Q: What does DFT-PBEsol give for Zr2CuRh [Cmmm] (1 + 1 superlattice)?
A: The Cu–neighbour distance averaged over the 13 closest atoms is 2.966 Å.